Simulation summary

We ran r2SCAN on Co2YAs2 (I4/mmm) and found that its real permittivity ε′ at 633 nm is 2.1 and its ε″(633 nm) is 14.
When IrTiCa (P4/nmm) is calculated with r2SCAN, the real permittivity ε′ at 633 nm is -0.99 and the ε″(633 nm) is 13.